DFT results

[DFT (LDA)] Sr2CoNbO6 (#225) (remark: doubtful: it includes the strain energy of another functional's geometry): ΔE_f = -2.9 eV atom⁻¹
[DFT-HSE06] TaNbHf2Se6Te2 (P3m1) (remark: doubtful: it includes the strain energy of another functional's geometry): ΔE_f = -1.1 eV atom⁻¹
[DFT-HSE06] Mo4AuGeC2 (#187): ΔE_f = 0.0 eV atom⁻¹
[mBEEF] TiSn3S5Te3 (#156) (remark: doubtful: it includes the strain energy of another functional's geometry): ΔE_f = -0.4 eV atom⁻¹
[DFT-r2SCAN] Ni5Cu3 (R-3m) (remark: doubtful: it includes the strain energy of another functional's geometry): ΔE_f = 0.1 eV atom⁻¹
[MACE-MPA-0 (machine-learned potential)] Pb7SnSe8 (#225): ΔE_f = -0.6 eV atom⁻¹
[mBEEF] Sc4NiPt2Pd (#166): ΔE_f = -1.1 eV atom⁻¹
[DFT-r2SCAN] Ag2TiS3 (#36): ΔE_f = -0.8 eV atom⁻¹
[DFT-PBEsol] Cr3Rh4 (#139): ΔE_f = 0.0 eV atom⁻¹
[DFT-r2SCAN] PtBiSe (#31): ΔE_f = -0.4 eV atom⁻¹
[MS-PBEl] La6Bi3PTe2 (C2/m) (remark: doubtful: it includes the strain energy of another functional's geometry): ΔE_f = -1.4 eV atom⁻¹
[TM] PtCoAl (#12) (remark: doubtful: it includes the strain energy of another functional's geometry): ΔE_f = -0.6 eV atom⁻¹